First-principles data

When an individual Co ad-atom on Co(0001) whose topmost layer has one in four atoms replaced by Sb is calculated with RPBE (remark: the adatom is metastable, as it's lower once it enters or rearranges the surface; the added element's arrangement is assumed), the d_min(adatom–Co) at the lowest-energy adsorption site is 2.31 Å, the height above the topmost atom of the clean surface at the most stable adsorption site is 0.79 Å, the Bader charge at the most stable site is 0.08 e and the adatom local spin magnetic moment, magnitude, by Hirshfeld analysis at the energetically most favorable site is 1.97 Bohr magnetons.